scalar-relativistic ωB97M-V predicts that a two-atom system of uncharged B and F in free space (lowest-energy spin-unrestricted solution found) (remark: unlike r2SCAN's) has a net number of unpaired electrons at 0.05 Å of 0.00, a net number of unpaired electrons at 0.25 Å of 0.00 and a net number of unpaired electrons at 0.3 Å of 0.00.
RPBE//r²SCAN+rVV10 gives the reaction O-H* + O-WCl4* → (O)2WCl3* + HCl (later ligand exchange; following O-H* + WCl5 → O-WCl4* + HCl; the grafted W is bonded to one O of the surface) on hydroxylated α-Al2O3 substrate, (0001) face, bridging OH site density 15.3 nm⁻² (1.37 nm² supercell) (remark: not checked against measurements) a reaction energy to the separated products of 0.43 eV, a reaction energy to separated products at the most favourable site found of 0.25 eV, a reaction energy ΔE before by-product desorption, products adsorbed of 0.36 eV and an energy needed to release the adsorbed product into the gas phase of 0.08 eV.
HSE06 gives substitutional N on the O site in amorphous In-Zn-O (In:Zn = 1:3) (O site, d(O–Zn) = 1.99, 2.02 Å and d(O–In) = 2.13, 2.30 Å in the pristine structure) (remark: a learned potential made the glass; not checked against measurements, and a related check on crystals missed; one site in one model) a (+/-) transition level above the valence band of 0.99 eV.
ωB97M-V//ωB97X-D3(BJ) predicts that the gas-phase dissociative ionization e⁻ + Zn(OH)(hfac) → Zn(OH) + hfac⁺ (rearranged) + 2 e⁻ (hfac: hexafluoroacetylacetonato) (remark: not checked against measurements) has a thermochemical threshold at 0 K of 14.25 eV.
B2GP-PLYP-D3(BJ)//ωB97X-D3(BJ) gives the gas-phase electron-impact dissociative ionization e + NbF2 → NbF⁺ + F + 2e (remark: not checked against measurements; an electronic state is unsure) a thermochemical threshold at 0 K of 13.98 eV.
r2SCAN gives Ge on Al's site in Al [Fm-3m] (remark: the same calculation in PBEsol missed its lab check) an elastic dipole P, with Pij = P δij (positive for expansion of the host) of 1.0 eV.
rev-vdW-DF2 predicts that MoOI_ads → MoO_ads + I_ads on silicon-terminated tetragonal MoSi2(112) has a TS Mo···I distance (bond cleavage) of 3.35 Å, a ν‡ (magnitude of the imaginary frequency, fixed slab) of 21 cm-1, a net Bader charge of the adsorbate at the transition state of -1.12 e and a ZPE correction to the forward barrier of -0.01 eV.
rev-vdW-DF2 with HSE06 band edges gives Si on Sb's site in zinc-blende InSb [F-43m] (with the pure elements as reservoirs) (remark: an unsure finite-size correction; not checked against measurements) a midgap formation energy of 0.91 eV and a stable charge state q at midgap EF of -1 e.
r²SCAN + dilute-defect thermodynamics predicts that interstitial Ru in Ru2Al3 [I4/mmm] (remark: not checked against measurements) has an E_f,eff (low T, stoichiometric composition) of 6.34 eV.
r²SCAN+rVV10 gives a lone Pd ad-atom directly on TiN(100), with no layer in between (remark: this method missed its lab check on metal adatoms; the program warned about an electronic state) an energy change on adsorbing an isolated atom on the surface (negative if bound) of -2.822 eV.
LDA gives wz-ZnO alloyed with S at an anion fraction of 4.17% (supercell of Zn48O46S2, σij = 0 for all components) (remark: not checked against measurements) a k_t² of 7.2 %.
HSE06 (relaxed in HSE06) predicts that an interstitial H2O (molecular or as 2 OH) in a-In-Ga-Zn-O with In:Ga:Zn = 1:1:4 (remark: a learned potential made the glass; not checked against measurements, and a related check on crystals missed) has a standard deviation over sites beside voids of the energy as two hydroxyls less that as the whole molecule of 0.62 eV.
LDA gives the rutile polymorph of TiO2 ((110) film at -1% biaxial strain, space group Cmmm, the ideal rutile cell's axes a ≤ b, single domain at 0 K and fixed strain) (remark: the same calculation in r2SCAN+rVV10 missed its lab check; its symmetry isn't settled; undoped rutile TiO2 comes out much too soft) a large-signal out-of-plane permittivity over ±1 MV/cm of 202, a change in out-of-plane polarization from 0 to 1 MV/cm of 17.84 μC cm⁻² and an electrostatic energy density stored at 1 MV/cm along the film normal of 7.35 J/cm³.
HSE06 predicts that N_O in amorphous In-Ga-Zn-O (In:Ga:Zn = 5:1:6) (for EF at the conduction band minimum and ½N2 and ½O2 reservoirs, at the oxygen site formerly bound to zinc at 1.90 and 1.93 Å and indium at 2.09 Å) (remark: a learned potential made the glass; not checked against measurements, and a related check on crystals missed; one site in one model) has a defect formation energy E^f[X^q] for q = +1 of 5.35 eV and a defect formation energy E^f[X^q] for q = -1 of 4.06 eV.
PBEsol predicts that the tetragonal polymorph of Hf0.5Zr0.5O2 (P42/nmc) with 12.5% of its cation sites taken by Ga and 12.5% by Ta (zero pressure, one Hf12Zr12Ga4Ta4O64 SQS) (remark: not checked against measurements) has a computed band-gap energy (counting any defect levels) of 3.66 eV.
B3LYP-D4/C-PCM predicts that the first intermediate in the aqueous cleavage of the Si-O bond of Si(OH)3-OH by water (3 further explicit waters, in pure water, associative path; at this point: adduct) has a r(Si–O_leaving) of 1.714 Å.
r²SCAN + one-dimensional multiphonon theory with HSE06 coupling gives an O vacancy defect in InGaZnO4 (IGZO) [P2/m, no. 10] (with an ordered cation distribution, O site with local environment 3 In + 1 Zn, mean neighbour distance 2.12 Å, net spin moment 0 μB when the charge is +2 and 1 μB when it is +1, in a metastable geometry when it is +2) (remark: one charge is never the lowest (negative U); such values missed their lab check badly, and real capture can be far faster) a σp (direct multiphonon, 300 K, q = +1) of 2.7e-22 cm².
ωB97X-D3(BJ) predicts that gaseous aniline⁺ (doublet, cation of: aniline) has a ZPE correction of 3.231 eV.
LC-ωPBE-D3(BJ)/SMD//B3LYP-D4 gives Si–Si bond rupture on H₂O attack in aqueous medium (silicon represented by the cluster Si(OH)3–SiH3) (microsolvated by 4 additional waters, in pure water, associative channel) (remark: this method missed its lab check) a ΔG‡(25 °C, largest rise from reactants or any earlier minimum) of 106.7 kJ/mol and a log10 of the pseudo-first-order Eyring rate constant per bond in s⁻¹ at 25 °C in pure water of -5.9.
transition-state theory on r²SCAN+rVV10 predicts that the reaction O-[C4H12NSi]* + Hf(MeCp)2Me(OMe) → O-Hf(MeCp)2(OMe)* + [C4H12NSi]Me (Hf(MeCp)2Me(OMe) = methoxo(methyl)bis(methylcyclopentadienyl)hafnium) at a full inhibitor layer of bis(dimethylamino)dimethylsilane (bound by SiMe2(NMe2)2 + H* → SiC4H12N* + C2H7N; 2.1 per nm²), less one molecule per cell, on amorphous SiO2 with 4.1 OH/nm² (A = 1.45 nm², P = 10 Pa) (remark: not checked against measurements; a higher saddle may lie on the way; from a constrained structure, not a true saddle; one patch of a glass that a learned potential made; the reference layer relaxed to a lower form; the slab has a lower form; with estimated vibrations) has a log10 of net reaction events per site per second at 150 °C, disregarding competing reactions of -29.0, a log10 of net reaction events per site per second at 250 °C, disregarding competing reactions of -24.2 and a log10 of net reaction events per site per second at 350 °C, disregarding competing reactions of -20.9.
HSE06 on r²SCAN+rVV10 geometries predicts that Pca2₁ ZrO2 with 6.25% Gd on cation sites, compensated by vacancies on 1.56% of O sites (epitaxial constraint: polar phase (001), biaxial strain -3%, orientation of lowest energy for this phase, 1 SQS, Zr30Gd2O63) (remark: not checked against measurements) has an energy referenced to the polar Pca21 film of -53.2 meV per formula unit.
rev-vdW-DF2 gives hcp hafnium [P6_3/mmc, no. 194] a maximum phonon frequency without non-analytical term correction (NAC) of 155 cm-1, a zero-point vibrational energy (ZPVE) of 0.019 eV/atom and a vibrational contribution to the molar entropy at 298 K, per mole of formula units of 44.0 J/(mol K).
CCSD(T)//ωB97X-D3(BJ) predicts that the gas-phase reaction e + Ag(PH3) → PH3⁺ + Ag + 2e (remark: not checked against measurements) has a thermochemical threshold at 0 K of 10.00 eV.
transition-state theory on rev-vdW-DF2//r²SCAN+rVV10 predicts that TiCl4 adsorbed on clean Ru(0001) surface (A = 1.01 nm², P = 10 Pa) (remark: this method missed its lab check on desorption) has a log10(θ) at adsorption-desorption equilibrium for the intact molecule, 250 °C, reactions ignored of 0.0.
r²SCAN+rVV10 + harmonic transition-state theory on rescaled r²SCAN geometries and vibrations predicts that F hopping between interstitial positions in TiSi2 (titanium disilicide) [Fddd, no. 70] (along the fastest diffusion axis [100], indexed with a shortest and c longest) (remark: not checked against measurements; most of the impurity would be trapped at vacancies, so a measured diffusivity would be lower) has a log₁₀[D(100 °C)/(m² s⁻¹)] of -11.4, a log₁₀[D(400 °C)/(m² s⁻¹)] of -9.5, a log₁₀[D(800 °C)/(m² s⁻¹)] of -8.6, an Arrhenius activation energy Ea of diffusion at 400 °C of 0.32 eV and a log10 D0 (D0 in m²/s, T = 400 °C) of -7.1.
r2SCAN predicts that an In atom (bonded to 6 O; 3.56 Å from the defect) at an O vacancy holding one H (charge -1; as H on metal; the missing O was bonded to 3 In and 1 Zn; nearest metals Zn at 1.8 Å, In at 2.2 Å, In at 2.7 Å, In at 2.8 Å and In at 3.4 Å) in amorphous In-Ga-Zn oxide (In:Ga:Zn = 2:1:1) (remark: such values missed their lab check, which had only other elements; a learned potential made the glass; it may ionize in a larger cell; metals trap two of the electrons, and in HSE06 such forms are almost never as stable as charge +1) has a C_Q(¹¹⁵In) of -191 MHz and a ηQ of 0.74.
rev-vdW-DF2 on r²SCAN+rVV10 geometries gives the reaction P-O + H2 → P-H + H-O of one molecule with one P-O bond in phosphosilicate glass with one P to eight Si (modelled as Si32P4O74) (at one 1.58 Å bond picked for a low transition state, with the attacked P bonded to 4 O, and the leaving O to 1 P and 1 Si at an angle of 143° to the bond) (remark: barely checked against measurements; the glass is a bond-switching model; probably about 0.2 eV too low, to judge by coupled cluster on molecules; the highest of 2 saddles; the H passes by way of another atom; a higher saddle may lie on the way) a reaction barrier measured from the free molecule and the empty glass of 2.03 eV and a ΔE‡ relative to the molecule's lowest minimum beside the bond of 2.03 eV.
r²SCAN on HSE06 geometries predicts that a Ge–vacancy defect pair (Ge_{Ga}–Vac_{Ga}) in wurtzite gallium nitride [P6_3mc, no. 186] (charge +1, spin 3/2, about C1 symmetry, nucleus: N with 3 Ga at 1.93 to 1.94 Å, with the most spin) (remark: the ground state is unsure) has a CQ(¹⁴N) of 4.04 MHz and an integrated spin magnetization in the atom's Voronoi volume of 0.830 electrons.
HSE06 (relaxed in HSE06) predicts that N_O in amorphous In-Ga-Zn-O (In:Ga:Zn = 2:3:1) (O site, original bond lengths Ga–O 1.91 Å, Zn–O 1.95 and 1.98 Å, In–O 2.20 Å, EF at the CBM, referenced to ½N2 and ½O2) (remark: a learned potential made the glass; not checked against measurements, and a related check on crystals missed; one site in one model) has a defect formation energy E^f[X^q] for q = 0 of 4.76 eV and a defect formation energy E^f[X^q] for q = -1 of 3.28 eV.
r²SCAN on r²SCAN+rVV10 geometries gives a surface Rh atom (bonded to 9 Rh, and to O of the adsorbate; 0.1 Å above the adsorbate-free surface's top heavy atom; one of 2 alike) beside the adsorbed product of the step MoO2Cl2 → MoO2Cl* + Cl* on clean Rh(111) surface (adsorption density 1.01 nm⁻²) (remark: the product may have lower forms) an initial-state Bader charge of Rh (no core hole) of 0.11 e and a Q_Bader of Rh (final state, incl. core-hole charge) of -0.02 e.
optB88-vdW//rev-vdW-DF2 gives the reaction Al(CH3)3Cl* → Al(CH3)2Cl* + CH3* on Al-terminated Al3Ta(110) (remark: the same calculation in rev-vdW-DF2 missed its lab check; an earlier saddle may be higher) an activation energy from the adsorbed reactant of 0.36 eV.
HSE06 predicts that wurtzite-type Ga0.75Sc0.25N with lutetium substituted on 2.08% of the cation sites (zero pressure, one Ga35Sc12LuN48 SQS) (remark: not checked against measurements) has an a-axis lattice constant of 3.284 Å and a lattice constant c of 5.209 Å.